At the DFT-HSE06 level, Cd5ZnTeS3Se2 (Cm) shows an enthalpy of mixing ΔH_mix from the Cm end members Cd5ZnS4Se2 and Cd5ZnTe4Se2 of 24.14 meV/atom.